Computed values

At the rev-vdW-DF2 on r2SCAN+rVV10 geometries level, the reaction Si-O + H2O → Si-OH + H-O of one molecule with one Si-O bond in HfSiO$_{4}$ in non-crystalline form (scissile bond of 1.68 Å chosen to give a low-energy product, attacked Si center 4-fold coordinated by O, departing O 2-fold by Si with a bond angle of 130°) (remark: barely checked against measurements; a learned potential made the glass; other bonds change too; probably about 0.2 eV too low, to judge by coupled cluster on molecules; the search is unsure in glasses with a metal; includes the molecule's move from another atom, where it may react more easily) shows an activation barrier ΔE‡ referenced to the molecule's most stable precursor state at the bond of 2.93 eV.

According to HSE06-D3(BJ)//r2SCAN+rVV10, the reaction SnH4(g) → SnH3* + H* (dissociative adsorption) at two bonded surface atoms (bare Ge and bare Ge) on otherwise H-terminated Ge(110) (1.36 nm² surface cell) (remark: r2SCAN+rVV10 missed its lab check on barriers) has a transition-state energy relative to the adsorbed state of 0.36 eV, a TS energy vs. separated reactants of -0.23 eV, a reverse activation energy of 1.92 eV and an overall energy barrier (largest rise from any state to a later one) of 0.36 eV.

At the HSE06-D3(BJ)//r2SCAN+rVV10 level, the reaction Mo(MeCp)(CO)2(NO) → MoC8H7NO3* (in which the surface's Si-Si bond parts; Mo(MeCp)(CO)2(NO) = dicarbonyl(methylcyclopentadienyl)(nitrosyl)molybdenum) on H/Si(100)-(2×1) at one H per dimer atom (1.18 nm² supercell) (remark: r2SCAN+rVV10 missed its lab check on barriers; a higher saddle may lie on the way) shows a ΔE‡ (from the adsorbed state) of 2.66 eV and an apparent activation energy relative to the separated reactants of 1.96 eV.

At the RPBE//r2SCAN+rVV10 level, the reaction N2H4(g) → N2H3* + H* (dissociative adsorption; N2H3 goes to the Ga rest atom and H to the Ga adatom) at an adatom and the nearest rest atom (bare Ga and bare Ga) on clean GaN(0001)-2×2 with Ga adatoms (1.05 nm² cell) (remark: r2SCAN+rVV10 missed its lab check on barriers) shows a transition-state energy relative to the adsorbed state of 1.09 eV, a TS energy vs. separated reactants of 0.18 eV and a reverse activation energy of 0.59 eV.

According to RPBE//r2SCAN+rVV10, the reaction HfCl3* → HfCl2* + Cl* (further dissociation; following HfCl4 → HfCl3* + Cl*; the grafted Hf is bonded to three N of the surface) on bare β-Si3N4(0001) (1.50 nm² cell) (remark: not checked against measurements) has an energy barrier of 0.82 eV and a reverse activation energy of 0.16 eV.

According to optB88-vdW//r2SCAN+rVV10, the reaction C3H7Cl2Si* + H2O → C3H8Cl2Si + OH* at a full inhibitor layer of trichloro(propyl)silane (bound by Si(nPr)Cl3 → SiC3H7Cl2* + Cl*; 2.0 per nm²) on bare (111) face of copper (1.48 nm² supercell) (remark: r2SCAN+rVV10 missed its lab check on layers' densities and losses; includes a rearrangement of the surface) has a ΔE‡ (from the adsorbed state) of 1.24 eV.

At the r2SCAN+rVV10 level, the reaction N2(g) → N2* (addition to dangling bonds; one N atom bonds to each site) at two neighbouring atoms of a step's edge (bare Si and bare Si) on otherwise H-covered 4H-SiC(000-1) with bilayer steps (2.62 nm² cell) (remark: this method missed its lab check on barriers; a spin crossing wasn't calculated; its electronic state is in doubt) shows a transition-state energy relative to the adsorbed state of 0.16 eV, a reverse activation energy of 0.54 eV and an overall energy barrier (largest rise from any state to a later one) of 0.16 eV.

According to r2SCAN+rVV10, the reaction Ru(tmm)(CO)3 → Ru(tmm)(CO)2* + CO (Ru(tmm)(CO)3 = tricarbonyl(trimethylenemethane)ruthenium) on TiN(111) surface with 1 ML of F at the lattice positions of the next N layer (0.93 nm² supercell) (remark: this method missed its lab check on barriers; a higher saddle may lie on the way) has a ΔE‡ (from the adsorbed state) of 1.92 eV and an apparent activation energy relative to the separated reactants of 1.49 eV.

According to ωB97M-V//r2SCAN+rVV10, the reaction O-H* + SiMe3(OMe) → O-SiMe3* + MeOH (first ligand exchange) on amorphous SiO2 with 4.1 OH per nm² (1.45 nm² cell) (remark: r2SCAN+rVV10 missed its lab check on barriers; one patch of a glass that a learned potential made) has a transition-state energy relative to the adsorbed state of 1.46 eV, a TS energy vs. separated reactants of 0.37 eV, an E$_{a}$,rev (from adsorbed products) of 1.25 eV and a maximum uphill energy along the full pathway through desorption, from any state to any later one of 1.46 eV.

According to r2SCAN+rVV10, the reaction C3H9OSi* + H2O → C3H10OSi + OH* at a full inhibitor layer of (dimethylamino)trimethylsilane (bound by SiMe3(NMe2) + H* → SiC3H9* + C2H7N; 3.9 per nm²) on a-Ta$_{2}$O$_{5}$ with an OH site density of 4.7 sites/nm² (1.27 nm² supercell) (remark: this method missed its lab check on layers' densities and losses; one patch of a glass that a learned potential made; the slab has a lower form) has a ΔE‡ (from the adsorbed state) of 0.95 eV, an apparent activation energy relative to the separated reactants of 0.16 eV, a reaction energy from the separated reactants to the adsorbed products of -0.40 eV, a reaction energy to the fully separated products, referenced to the separated reactants of 0.66 eV and a reaction energy for desorption of the gaseous product of 1.05 eV.

According to r2SCAN+rVV10, the reaction Mo(MeCp)(CO)2(NO) → C8H6MoNO3* + H* (by C-H scission; Mo(MeCp)(CO)2(NO) = dicarbonyl(methylcyclopentadienyl)(nitrosyl)molybdenum) on bare (0001) face of cobalt (0.84 nm² supercell) (remark: this method missed its lab check on barriers; other bonds change too) has a ΔE‡ (from the adsorbed state) of 1.35 eV and an apparent activation energy relative to the separated reactants of -1.90 eV.

According to rev-vdW-DF2//r2SCAN+rVV10, the reaction triazole → C2H2N3* + H* (by C-H scission; triazole = 1,2,4-triazole) on bare Mo(110) (1.12 nm² cell) (remark: r2SCAN+rVV10 missed its lab check on barriers) has a ΔE‡ (from the adsorbed state) of 0.85 eV and an apparent activation energy relative to the separated reactants of -1.27 eV.

At the RPBE//r2SCAN+rVV10 level, the ligand transfer F* + HI → I* + HF, which hands I to a top Al atom (originally bonded to 3 O and 3 F) on surface-fluorinated α-Al$_{2}$O$_{3}$(0001), 15.3 F nm⁻² (1.37 nm² surface cell) (remark: r2SCAN+rVV10 missed its lab check on barriers; a lower path may exist) shows a ΔE‡ relative to the adsorbed state of 3.84 eV, an E$_{TS}$ relative to the separated reactants of 3.91 eV, a reverse reaction barrier with an intermediate as the initial state of 1.84 eV and an effective activation energy E$_{a}$,eff (largest uphill climb from any state to a later one, desorption included) of 3.91 eV.

At the ωB97M-V//r2SCAN+rVV10 level, the reaction O-[C3H9Si]* + Hf(NEtMe)4 → O-Hf(NEtMe)3* + [C3H9Si]NEtMe (Hf(NEtMe)4 = tetrakis(ethylmethylamido)hafnium) at a full inhibitor layer of (dimethylamino)trimethylsilane (bound by SiMe3(NMe2) + H* → SiC3H9* + C2H7N; 2.5 per nm²), less one molecule per cell, on a-HfO$_{2}$ with an OH site density of 6.7 sites/nm² (1.19 nm² supercell) (remark: not checked against measurements; crowded by its periodic images; one patch of a glass that a learned potential made; other bonds change too) shows a ΔE‡ (from the adsorbed state) of 1.29 eV.

According to PBE0-D3(BJ) on r2SCAN+rVV10 geometries, the reaction Si-N + H2O → Si-OH + H-N of one molecule with one Si-N bond in Hf$_{2}$Si$_{2}$O$_{5}$N$_{2}$ in non-crystalline form (for one typical Si–N bond of length 1.7 Å, Si bound to 2 O and 2 N, departing N bound to 3 Si, Si–N–Si angles of 122° and 123° to this bond) (remark: barely checked against measurements; a learned potential made the glass; other bonds change too; probably about 0.2 eV too low, to judge by coupled cluster on molecules; the search is unsure in glasses with a metal; the highest of 2 saddles; includes the molecule's move from another atom, where it may react more easily; the attacked bond doesn't fully break; a higher saddle may lie on the way) has an activation barrier ΔE‡ referenced to the molecule's most stable precursor state at the bond of 2.74 eV.

According to ωB97M-V//r2SCAN+rVV10 with a CCSD(T) cluster correction, the reaction SiHCl3(g) + H* → SiHCl2* + HCl(g) (exchange with a surface group; the two bonds swap partners) at a surface Ge atom next to Ge on hydrogen-passivated silicon (001) surface with 2×1 periodicity (2.36 nm² surface cell) (remark: not checked against measurements) has a transition-state energy relative to the adsorbed state of 2.05 eV, a TS energy vs. separated reactants of 1.67 eV, an E$_{a}$,rev (from adsorbed products) of 1.47 eV and a maximum uphill energy along the full pathway through desorption, from any state to any later one of 2.05 eV.

According to HSE06-D3(BJ)//r2SCAN+rVV10, the reaction O-H* + HfCp2Me2 → O-Hf(C5H5)2Me* + CH4 (HfCp2Me2 = bis(cyclopentadienyl)dimethylhafnium) on hydroxylated m-ZrO$_{2}$($\bar{1}$11) with 4.5 bridging OH/nm² (1.33 nm² supercell) (remark: r2SCAN+rVV10 missed its lab check on barriers; includes a rearrangement of the surface) has a ΔE‡ (from the adsorbed state) of 0.49 eV.

According to rev-vdW-DF2//r2SCAN+rVV10, the ligand transfer F* + SiCl4 → Cl* + SiFCl3, which hands Cl to a top In atom (originally bonded to 3 O and 3 F) on fluorinated In$_{2}$O$_{3}$(111) surface of the bixbyite phase at a F coverage of 3.4 nm⁻² (1.78 nm² surface cell) (remark: r2SCAN+rVV10 missed its lab check on barriers) has a ΔE‡ relative to the adsorbed state of 0.84 eV, an E$_{TS}$ relative to the separated reactants of 0.47 eV, a reverse activation barrier relative to the adsorbed products of 1.71 eV and an effective activation energy E$_{a}$,eff (largest uphill climb from any state to a later one, desorption included) of 0.84 eV.

At the r2SCAN on r2SCAN+rVV10 geometries level, the reaction B-O + NH3 → B-NH2 + H-O of one molecule with one B-O bond in BSG (Si$_{30}$B$_{8}$O$_{72}$, B:Si = 4:15) (at a representative 1.36 Å B–O bond, attacked B coordinated by 3 O, leaving O by 1 B and 1 Si, B–O–Si angle 145°) (remark: barely checked against measurements; the glass is a bond-switching model; other bonds change too; probably about 0.2 eV too low, to judge by coupled cluster on molecules; includes the molecule's move from another atom, where it may react more easily) shows an activation barrier ΔE‡ referenced to the molecule's most stable precursor state at the bond of 1.82 eV.

At the r2SCAN+rVV10 level, the reaction aniline → aniline* (which only swaps a proton with the surface) on a-TiO$_{2}$ with an OH site density of 4.1 sites/nm² (1.46 nm² supercell) (remark: this method missed its lab check on barriers; one patch of a glass that a learned potential made; the saddle may be that of another motion; the step only swaps a proton, and leaves the molecule whole) shows a ΔE‡ (from the adsorbed state) of 1.17 eV and an apparent activation energy relative to the separated reactants of -0.13 eV.

According to RPBE//r2SCAN+rVV10, the reaction H* + H* → H2(g) (recombinative desorption) at the two atoms of one dimer (Ge-H and Sn-H) on hydrogen-passivated germanium (001) surface with 2×1 periodicity (2.56 nm² surface cell) (remark: r2SCAN+rVV10 missed its lab check on barriers; a higher saddle may lie on the way; the surface rearranged as it relaxed) has an energy barrier of 1.59 eV and an E$_{a}$,rev (from adsorbed products) of 1.07 eV.

At the optB88-vdW//r2SCAN+rVV10 level, the reaction MoF6 → MoF5* + F* on (0001) surface of wurtzite CoO bearing 5.7 bridging OH groups per square nanometre, representing cobalt native oxide (1.40 nm² supercell) (remark: r2SCAN+rVV10 missed its lab check on barriers; a higher saddle may lie on the way; a lower path may exist; includes a rearrangement of the surface; other bonds change too; the saddle may be that of another motion; this method nearly closes the oxide's gap) shows a ΔE‡ (from the adsorbed state) of 0.31 eV.

According to rev-vdW-DF2//r2SCAN+rVV10, the reaction N2H4(g) → N2H3* + H* (dissociative adsorption; N2H3 goes to the Al atom and H to the N atom) at two bonded surface atoms (bare Al and bare N) on clean AlN (10$\bar{1}$0) (1.23 nm² surface cell) (remark: r2SCAN+rVV10 missed its lab check on barriers) has a transition-state energy relative to the adsorbed state of 0.50 eV, a TS energy vs. separated reactants of -2.04 eV and a reverse activation energy of 1.42 eV.

At the RPBE//r2SCAN+rVV10 level, the etch step CF4(g) → CF3 (on 1 Pd) + F (on 3 Pd) (CF4 breaking its C-F bond) on Pd(111) at zero adsorbate coverage (1.05 nm² surface cell) (remark: not checked against measurements; its electronic state is in doubt) shows a ΔE‡ relative to the adsorbed state of 2.46 eV, an E$_{TS}$ relative to the separated reactants of 2.67 eV, a reverse activation energy of 1.46 eV and an overall barrier (largest rise from any state to a later one) of 2.67 eV.

According to RPBE//r2SCAN+rVV10, the reaction PH3(g) → PH2* + H* (dissociative adsorption; PH2 goes to the Ga atom and H to the As atom) at two bonded surface atoms (bare Ga and bare As) on clean Al0.5Ga0.5As(110) (1.36 nm² cell) (remark: r2SCAN+rVV10 missed its lab check on barriers; one random arrangement of the alloy) has a transition-state energy relative to the adsorbed state of 1.36 eV, a TS energy vs. separated reactants of 1.16 eV and a reverse activation energy of 1.11 eV.

According to r2SCAN+rVV10, the reaction Ga(CH3)2* → GaCH3* + CH3* (decomposition of an adsorbed fragment; the group's CH3 moves to a surface Ga atom that is bonded to its site, and its Ga atom bonds to a surface As atom that is two bonds from its site) at two bonded surface atoms (Ga-CH3 and As-Ga(CH3)2) on otherwise clean GaAs(110) surface (1.35 nm² surface cell) (remark: this method missed its lab check on barriers; a lower path may exist) has an energy barrier of 0.66 eV and a reverse activation energy of 0.40 eV.

At the r2SCAN+rVV10 level, the etch step *AgCl + *Cl → AgCl2(g) (the Ag is an adatom, and takes Cl from the terrace) on Ag(111) with a terrace Cl coverage of 3.5 nm⁻² (1.15 nm² surface cell) (remark: not checked against measurements) shows a reaction barrier of 0.02 eV.

According to rev-vdW-DF2//r2SCAN+rVV10, the reaction N (adatom) + Ge (top layer) → N (top layer) + Ge (adatom) (an adatom's exchange into the top layer) on clean Ge(001)-2×1 (2.56 nm² cell) (remark: not checked against measurements; its electronic state is in doubt) has an activation energy from an intermediate of 0.16 eV, a ΔE‡_rev (referenced to an intermediate) of 0.44 eV and an overall energy barrier (largest rise from any state to a later one) of 0.37 eV.